Computed values

Calculations on one impact of a neutral 25 eV Br atom on Si(100)-(2×1), with one Br on each dimer atom (incident along the normal, on a line that passes 0.93 Å from Br 2.1 Å above the top and 0.70 Å from Si at the top, slab at 0 K, depths below the host's highest atom, negative above it) with r²SCAN molecular dynamics (remark: one trajectory, not a mean) yield a change in potential energy ΔU at t = 577.8 fs of 9.18 eV and a change in potential energy ΔU at t = 661.8 fs of 8.09 eV.

Calculations on C diffusion along the coincidence interface of Cu(111) with N-terminated wurtzite AlN(000-1) (13:9 coincidence cell, rotation angle 13.9°, AlN strained by -2.2% and -2.2%) with RPBE (remark: the same calculation in r2SCAN missed its lab check; an idealized interface; the cell's two interfaces act on each other across the thin layer) yield an activation enthalpy of diffusion in the [-101] direction, including any defect formation enthalpy of 0.61 eV, an activation enthalpy of diffusion in the [1-21] direction, including any defect formation enthalpy of 0.61 eV, a change in diffusion activation energy from bulk to boundary (direction of lowest activation energy) of -0.45 eV and an activation energy in the easiest direction minus the bulk value, plus the segregation energy of -1.01 eV.

With r²SCAN+rVV10//rev-vdW-DF2, we obtain for the dissociation of adsorbed CH3CHCH3 into adsorbed CH3CCH3 and H on Mo/Si-terminated tetragonal MoSi2(110) (remark: not checked against measurements) a reaction energy for separately adsorbed reactants and products of 0.03 eV.

Calculations on a Zn atom (bonded to 4 O and 1 H; to 5 O without the defect; 1.92 Å from the defect) at an O vacancy holding two H (charge +2; as one H on metal and a hydroxyl; the missing O was bonded to 2 Ga and 1 Zn; nearest metals Ga at 1.7 Å, Zn at 2.0 Å, Ga at 2.5 Å, Zn at 2.9 Å and Ga at 3.1 Å) in amorphous Ga-Zn oxide (Ga:Zn = 2:1) with HSE06 on r²SCAN geometries (remark: such values missed their lab check; a learned potential made the glass; includes a lasting rearrangement of the glass) yield a zinc-67 quadrupolar coupling C_Q of 22.8 MHz.

With HSE, we obtain for a Be_C-Be_C pair in C (Fd-3m) (charge +1, spin 1/2, about Cs symmetry, nucleus: Be with 6 C at 1.60 to 1.97 Å and 1 Be at 1.84 Å, part of the defect, 3.22 Å from the atom with the most spin) a principal ⁹Be hyperfine coupling smallest in magnitude of 0.82 MHz, an intermediate-magnitude principal ⁹Be hyperfine value of 1.69 MHz and a largest-magnitude principal ⁹Be hyperfine value of -1.93 MHz.

With r²SCAN with a full core hole, we obtain for an O atom (neighbours Ga at 1.86 Å (which has 4 O), Ga at 1.87 Å (4 O), Zn at 1.96 Å (4 O)) in a-GaZnO (Ga:Zn = 1:1) (quenched structure 1, no defects, broadening of 1 eV, energy axis shifted so the ZnO peak matches experiment) (remark: such values missed their lab check; a learned potential made the glass) an O K-edge absorption onset at a cross section of 0.25 Mb of 532.59 eV, an O K-edge absorption centroid position in the 528–548 eV window of 538.54 eV, a X-ray absorption peak energy Ep (O K edge, 1st of 2 peaks) of 534.5 eV and an O K-edge absorption peak energy (2nd of 2 peaks) of 538.1 eV.

With r²SCAN+rVV10, we obtain for an unsupported (001) nanosheet comprising 3 cationic layers of orthorhombic Pca21-Hf0.5Zr0.5O2 (P ∥ c, alt. Hf/Zr planes, 1×2 cell, 1 O²⁻ per 53 Å² relocated from (−) face to (+) face) (remark: not checked against measurements; it may have no barrier to the lower form; only metastable) a γ_surf (mean of both faces) of 2.25 J/m2, a total energy relative to the bulk m-phase (P21/c) of 1276.0 meV per cation, an E − E_min (E_min: lowest energy found for this film) of 269 meV per cation and a vacuum level difference between the polar faces (positive minus negative) of 0.75 eV.

Calculations on Hf at the Σ19 (116)[1-10] symmetric tilt grain boundary in bcc Mo (one impurity atom per 0.61 nm²) with RPBE (remark: only its sign in r2SCAN was checked against measurements) yield a solute-induced change in the work of separation per solute atom in the Rice-Wang model, lowest-energy site on either fracture surface (negative = embrittling) of 0.36 eV.

With PBEsol on r²SCAN+rVV10 geometries, we obtain for a free-standing (101) slab of tetragonal (P42/nmc) HfO2 with 5 cation layers (top and bottom surfaces each with 3 NH3 added per 45 Å², Miller indices of the 3.6 × 3.6 × 5.2 Å cell) (remark: not checked against measurements; the bare film is only metastable; it may have no barrier to the lower form; only metastable) an adsorption energy per NH3 relative to the bare film (negative if favorable) of -0.979 eV.

With rev-vdW-DF2, we obtain for the band of the antisymmetric Si-C stretch of CH3 bonded to Si (mixed with the rock of CH3 bonded to Si; 2 modes per cell) at the reacting site after the step SiMe3(NMe2) → SiMe3* + NMe2* on pristine Rh(111) slab (A_cell = 1.0 nm²) (remark: not checked against measurements; the product may have lower forms) a per-cell infrared absorption intensity for light polarized normal to the surface of 0.1 km/mol.

With r²SCAN, we obtain for an O atom (bonded to 3 Ga; 3.76 Å from the defect) at an O vacancy (charge 0; the missing O was bonded to 2 Ga; nearest metals Ga at 1.4 Å, Ga at 1.6 Å, Ga at 2.7 Å, Ga at 3.6 Å and Ga at 3.6 Å) in amorphous-phase Ga2O3 (remark: not checked against measurements; a learned potential made the glass; with the core hole its sign may differ) an O 1s binding energy shift without final-state effects, relative to the O average in the defect-free film of -0.18 eV and an initial-state chemical shift of the O 1s XPS binding energy from the same atom's defect-free value of -0.01 eV.

Calculations on gaseous ReS2 (name: rhenium disulfide) with binary-encounter-Bethe (BEB) theory on G0W0 levels//ωB97X-D3(BJ) (remark: not checked against measurements) yield a Maxwellian-averaged ionization rate coefficient at an electron temperature of 2 eV of 6.5e-16 m³/s, a Maxwellian-averaged ionization rate coefficient at an electron temperature of 3 eV of 4.7e-15 m³/s, a Maxwellian-averaged ionization rate coefficient at an electron temperature of 5 eV of 2.7e-14 m³/s and a Maxwellian-averaged ionization rate coefficient at an electron temperature of 10 eV of 1.2e-13 m³/s.

With PBEsol on r²SCAN geometries, we obtain for Pb replacing Ti at the I2 fault, (0001) plane, in Ti (P6_3/mmc) (remark: not checked against measurements) a segregation energy at the site closest to the fault plane (negative = bound) of -0.466 eV.

Calculations on the reaction Si-O + NH3 → Si-NH2 + H-O of one molecule with one Si-O bond in vitreous La2Si2O7 (one bond selected for low product energy, r = 1.64 Å, CN(attacked Si) = 4 O, CN(leaving O) = 1 Si + 2 La, angles to the bond at the leaving atom 86° and 165°) with transition-state theory on r²SCAN+rVV10 (remark: not checked against measurements; a learned potential made the glass; other bonds change too; may be several orders of magnitude too high; the search is unsure in glasses with a metal; includes the molecule's move from another atom, where it may react more easily; rough, as the saddle's unstable mode wasn't resolved; no tunnelling or back reaction) yield a log10 rate coefficient (s⁻¹, molecule already at the bond, 25 °C) of -35.2.

With optB88-vdW on rev-vdW-DF2 geometries, we obtain for an ordered monolayer of the thiol C6H6S (R-SH → RS* + H*, R = phenyl, H* on a surface anion) on bare wurtzite ZnO(10-10) (remark: this kind of calculation missed its lab check) a surface coverage that minimizes the energy per molecule (out of 2.39, 2.98 and 3.98) of 2.39 molecules/nm².

Calculations on CdTe (F-43m) (under [100] uniaxial compressive stress) with r²SCAN (remark: past the first instability in r2SCAN) yield an E_strain at 30% compressive strain of 150.7 meV atom⁻¹.